Formula  Space group  Case  Functional  Remark  Apparent activation energy for diffusion parallel to c by the Hf vacancy mechanism at 300 °C, formation and migration energies combined [eV]  Total effective activation energy Q_c for diffusion parallel to the c axis by the Si antisite/vacancy defect pair at 300 °C, sum of formation and migration terms [eV]  Total effective activation energy along c for diffusion by vacancy pairs (divacancies) at 300 °C, formation plus migration [eV]  c-axis effective activation energy for diffusion mediated by Hf interstitials at 300 °C, E_f + E_m [eV]
HfSi2  Cmcm  off-stoichiometric, +0.2 at.% Hf  r2SCAN + dilute-defect thermodynamics  this method missed its lab check on diffusion in compounds; a lower path may exist  7.43  9.08  4.51  6.37